First-principles data

Formula, Space group, Case, Theory, Result, experimental value
tetragonal ordered Ge0.2Si0.8, I4_1/a, -, HSE06, calculated direct gap Eg^dir 1.84 eV; calculated Eg^SOC 1.07 eV, "Ge0.2Si0.8 (alloy, amorphous): optical gap = 1.62 eV (film, hydrogenated (a-Si1-xGex:H), glow discharge)"
monoclinic Cs2RbGaO3, C2/m, -, r²SCAN, calculated direct gap Eg^dir 3.30 eV, -
Y7H2O7F5, C2/m, -, HSE06, calculated direct gap Eg^dir 4.82 eV, -
triclinic LiHg10Zn6RuO18, P1, -, HSE06, calculated direct gap Eg^dir 2.17 eV, -
LiMg2MnN4, Pmn21, no spin, r²SCANh, calculated direct gap Eg^dir 1.89 eV; D_calc 2.98 g/cm³, -
Cs18Ti4O17, P-1, -, HSE06, calculated direct gap Eg^dir 2.31 eV, -
monoclinic BiHf7Si7O27(BO3)(O2), Pm, -, HSE06, calculated direct gap Eg^dir 3.93 eV; calculated Eg^SOC 3.75 eV, -
hexagonal GdMg3N3, P6_3/mmc, -, HSE06, calculated direct gap Eg^dir 2.86 eV; calculated Eg^SOC 2.48 eV, -